crystal, space group, system, method, remark, surface energy σ [J/m²]
MgCu2SiS4(100) surface, I-42m, 8.1 Å thin film, DFT (PBEsol), -, 1.1
MgYPd4Sn2(11-20) surface, R-3m, 11.5 Å thin film, SG4, doubtful: it includes the strain energy of another functional's geometry, 1.1